Computed values

At the transition-state theory on optB88-vdW//r2SCAN+rVV10 (no better than guessing on published processes) level, the initial uptake of bis(ethylbenzene)molybdenum after the inhibitor aniline (100 Pa; a layer with a one-molecule gap in each cell wherever it stays) on Mo(110) (bare) against a-Si3N4 terminated by NH2 at 4.3 per nm² and NH at 4.3 per nm² (precursor partial pressure 10 Pa) (remark: r2SCAN+rVV10 missed its lab check on sticking probabilities; first steps on ideal surfaces, not a film's selectivity; one patch of a glass that a learned potential made; the slab has a lower form; this approach missed its lab check on selectivity; uptake on Mo(110) may be too high; uptake on Si3N4 is rough) shows a log10(R_Mo(110)/R_Si3N4) for uptake at 150 °C of 14.7, a log10(R_Mo(110)/R_Si3N4) for uptake at 250 °C of 13.2 and a log10(R_Mo(110)/R_Si3N4) for uptake at 350 °C of 12.2.